{"formula": "MgCdSe2", "sg": "P-4m2, #115", "xc": "r2SCAN", "B_0 [GPa]": 50}
{"formula": "Sc11Mg9Rh4", "sg": "Cmmm, #65", "xc": "r2SCAN", "shear modulus [GPa]": 30, "Young's modulus E [GPa]": 78}
{"formula": "TiMoB2", "sg": "Amm2, #38", "xc": "r2SCAN", "r2SCAN square-wire resistivity ρ (w = 8 nm, T = 300 K, any SOC correction included) [μΩ·cm]": 30.3, "electron transport relaxation time τ_tr at room temperature (Drude model, r2SCAN, incl. any SOC correction) [fs]": 34.1, "Ziman resistivity ρ_e-ph at T = 77 K (r²SCAN plus SOC correction, if any) [μΩ·cm]": 0.75, "plasma energy ħω_p calculated with r2SCAN, including any SOC shift [eV]": 3.25, "temperature coefficient of the phonon-limited resistivity at room temperature (r2SCAN, with any spin-orbit correction) [% per K]": 0.472, "resistivity anisotropy ρ_max/ρ_min (r2SCAN, with any spin-orbit correction)": 1.54}
{"formula": "GeSCl2", "sg": "Pnna", "xc": "HSE06", "computed lowest direct bandgap [eV]": 4.51}
{"formula": "α-Sr3(PO4)2", "sg": "R-3m, #166", "xc": "r2SCAN", "static dielectric constant ε_0": 16.0}
{"formula": "Ga2Se", "sg": "P-3m1", "xc": "linear response in r2SCAN", "λ": 0.76}
{"formula": "FeNi7", "sg": "Fm-3m, #225", "xc": "r2SCAN+DMFT at 600 K with a fixed double counting, paramagnetic, with an assumed rate for phonons", "remark": "sensitive to the assumed scattering", "DMFT Seebeck coefficient at 600 K [μV K⁻¹]": 22.6}
{"formula": "Ba3Ti2O7", "sg": "I4/mmm, #139", "xc": "r2SCANh", "formation energy from the elements [eV/atom]": -3.35}
{"formula": "TiAs", "sg": "P63/mmc", "xc": "r2SCAN", "shear modulus [GPa]": 79, "Young's modulus E [GPa]": 197}
{"formula": "LaTa3O9", "sg": "Pnma", "xc": "HSE06", "computed lowest direct bandgap [eV]": 4.36, "bandgap calculated with spin–orbit coupling (SOC) [eV]": 4.32, "calculated density [g/cm^3]": 8.68, "formation energy with respect to competing phases [meV per atom]": 11, "measured": "LaTa3O9 (perovskite): band gap 3.87 eV"}
{"formula": "LiCu2Ga4", "sg": "P4/mmm, #123", "xc": "phonons alone in r2SCAN, at 300 K", "electronic mean free path ℓ at room temperature from r²SCAN, with any spin–orbit coupling correction included [nm]": 13.1, "phonon-limited electrical resistivity at room temperature (r2SCAN, including any spin-orbit correction) [μΩ·cm]": 8.08}
{"formula": "Nb4Ru", "sg": "R-3m, #166", "case": "(10-10) face", "xc": "r2SCAN", "surface energy γ [J/m^2]": 2.69}
{"formula": "AlSbO3", "sg": "R-3, #148", "xc": "r2SCAN with the gap of HSE06, with independent particles", "Im(ñ) of the film at 365 nm": 0.00, "optical constant n of the film at a wavelength of 365 nm": 2.10}
{"formula": "Sr2MnGe2O7", "sg": "P-421m", "xc": "r2SCAN+U", "B_0 [GPa]": 80}
{"formula": "In4Sb3Se", "sg": "I-42m, #121", "xc": "r2SCAN+rVV10", "net magnetic moment μ [μB per atom]": 0.00}
{"formula": "Mn5O8", "sg": "C2/m, #12", "xc": "r2SCAN+rVV10", "MFP below which phonons contribute 50% of κ_lat at room temperature (r²SCAN, BTE) [nm]": 50.7, "relative weight of four-phonon processes in the scattering of heat-conducting phonons at room temperature (r2SCAN Boltzmann transport) [%]": 5.0}
{"formula": "BaLaSmCuO5", "sg": "Cmmm, #65", "xc": "r2SCAN+rVV10", "formation energy from the elements [eV/atom]": -2.96}
{"formula": "Sr2VO(PO4)2", "sg": "Cc, #9", "xc": "r2SCAN+U", "remark": "the magnetic order is undecided", "site magnetic moment (max.) [μ_B]": 0.75, "magnetization [T]": 0.07, "energy advantage of parallel spin alignment over the best alternative arrangement [meV per magnetic atom]": 0.0}
{"formula": "MgZn3O4", "sg": "Cm, #8", "xc": "harmonic phonons in HSE06 (as a correction to r2SCAN's)", "⟨ω_ph⟩ (HSE06) [1/cm]": 342, "vibrational zero-point energy (ZPE) with the HSE06 hybrid functional [meV per atom]": 63.6, "wavenumber of the softest cell-doubling phonon with the HSE06 hybrid functional (negative when imaginary) [1/cm]": 77, "upper limit of the phonon spectrum calculated with HSE06 [1/cm]": 632, "rms vibrational amplitude of oxygen along a single axis at 0 K with the HSE06 hybrid functional [angstrom]": 0.0534, "HSE06-calculated mean force constant of the oxygen sublattice [N/m]": 208}
{"formula": "SrAl9ZrO15(BO3)", "sg": "P63/m", "xc": "r2SCAN", "net magnetic moment μ [μB per atom]": 0.00}
{"formula": "murdochite-type Ni6MnO8", "sg": "Fm-3m, #225", "xc": "Boltzmann equation in r2SCAN+U", "remark": "without scattering by spins", "r2SCAN+U Boltzmann-transport phonon thermal conductivity anisotropy factor (highest/lowest direction) at room temperature": 1.00, "r2SCAN+U BTE phonon thermal conductivity κ_ph in the direction of poorest heat conduction at room temperature [W m⁻¹ K⁻¹]": 16.65, "orientation-averaged phonon thermal conductivity at room temperature from r²SCAN+U Boltzmann transport calculations [W m⁻¹ K⁻¹]": 16.65, "κ_l,avg at room temperature and grain size d = 50 nm from r²SCAN+U [W m⁻¹ K⁻¹]": 6.2}
{"formula": "BiScTe3", "sg": "R3m, #160", "xc": "rev-vdW-DF2", "calculated density [g/cm^3]": 6.60, "formation energy with respect to competing phases [meV per atom]": 24}
{"formula": "Sn3GeO8", "sg": "P3221, #154", "xc": "HSE06", "volume [A^3/atom]": 17.1}
{"formula": "NaMgBO3", "sg": "C2/c, #15", "xc": "r2SCAN+rVV10", "formation energy from the elements [eV/atom]": -2.67}
{"formula": "Magnéli phase V5O9", "sg": "P-1, #2", "xc": "r2SCAN+rVV10", "site magnetic moment (max.) [μ_B]": 1.28, "magnetization [T]": 0.59, "energy advantage of parallel spin alignment over the best alternative arrangement [meV per magnetic atom]": 18}
{"formula": "HfAsTe", "sg": "Immm, #71", "xc": "r2SCAN+rVV10", "B_0 [GPa]": 93}
{"formula": "Hg2GeSiP4", "sg": "I-4, #82", "xc": "r2SCANh", "ε_∞": 11.83, "lowest zone-centre optical mode frequency [1/cm]": 44, "maximum phonon frequency ω_max at Γ (with NAC) [1/cm]": 483}
{"formula": "calcite-type FeBO3", "sg": "R-3c, #167", "xc": "Meep, on r2SCAN with the gap of HSE06", "wire-grid extinction ratio (ER) at λ = 193 nm [dB]": 9.9, "wire grid polarizer transmission (193 nm) [%]": 37}
{"formula": "Ca9Fe2N8", "sg": "C2/m, #12", "xc": "r2SCAN", "shear modulus [GPa]": 36, "Young's modulus E [GPa]": 89}
{"formula": "Ba3O", "sg": "P63/mcm, #193", "xc": "r2SCAN", "lowest plasma energy ħω_p over all polarisations [eV]": 1.97, "middle principal plasma frequency normalised by the highest": 0.78, "solar absorptance of a flat surface [%]": 64, "daylight transmittance at a film thickness of 10 nm [%]": 65, "Q_LSP (−ε′/ε″) at 633 nm": 0.16, "spectral reflectance at 633 nm [%]": 38}
{"formula": "Sn5SbTe4", "sg": "I4/mmm", "xc": "r2SCAN", "shear modulus [GPa]": 24, "Young's modulus E [GPa]": 62}
{"formula": "GaTiF6", "sg": "P-1, #2", "xc": "HSE06, on the structure from r2SCAN+U, of the electrons alone, at long wavelengths", "optical anisotropy Δn": 0.016, "refractive index n": 1.494}